Calculated properties

At the G0W0 and the Bethe-Salpeter equation, for the lowest exciton, which may be dark or indirect level, rhombohedral arsenic(III) iodide in R-3 (r2SCAN+rVV10 optimized structure) (remark: estimated for the indirect exciton, with the direct one at 2.97 eV) shows a calculated optical bandgap of 2.90 eV. Measurements on it find a band gap of 2.54 eV (single crystal, linear extrapolation to 0 K). According to PBE+D3, tetragonal Eu2ZnGe2OS6 in P-421m has a heat of formation of -1.29 eV atom⁻¹.